Simulation summary

r2SCAN ΔSCF predicts that an O atom (neighbours Ga at 1.83 Å (which has 4 O), Ga at 1.93 Å (5 O), Zn at 2.04 Å (4 O)) in amorphous InGaZnO4 (cooled at 3 K/ps) (defect-free, quenched sample 4) (remark: not checked against measurements; a learned potential made the glass) has an O 1s XPS binding energy shift vs. the mean over O atoms in the defect-free film of -0.25 eV.